Computed values

1. vanadium–vacancy pair, with V substituting for Mo and the vacancy on the S sublattice, in free-standing single-layer 2H-MoS₂: rev-vdW-DF2 most stable charge with Fermi level in mid gap -1 e
2. substitutional W on the S sublattice next to an adjacent V_S in the same S sublayer of unsupported monolayer 2H-WS₂: rev-vdW-DF2 most stable charge with Fermi level in mid gap 0.00 e
3. Ti on W's site beside a vacancy of Se in free-standing monolayer 2H-WSe2: r2SCAN+rVV10 most stable charge with Fermi level in mid gap -1 e